monoclinic Co<sub>5</sub>Pt<sub>2</sub> in C2/m
functional: r2SCAN
magnitude of the Co spin magnetic moment with spin-orbit coupling: 2.05 Bohr magnetons
magnitude of the Pt spin magnetic moment with spin-orbit coupling: 0.37 Bohr magnetons
net spin moment μ<sub>S</sub> from a spin-orbit calculation: 10.35 μB per formula unit

rhombohedral Mg<sub>2</sub>MnSnO<sub>6</sub> in R3
functional: r2SCAN+U
magnitude of the Mn spin magnetic moment with spin-orbit coupling: 2.66 Bohr magnetons
net spin moment μ<sub>S</sub> from a spin-orbit calculation: 3.00 μB per formula unit